| Formula | Symmetry | Functional | Remark | Energy of mixing from VRu and CrRu in the Pm-3m structure [meV/atom] |
|---|---|---|---|---|
| V3CrRu4 | Im-3m | WC | doubtful: it includes the strain energy of another functional's geometry | -24.48 |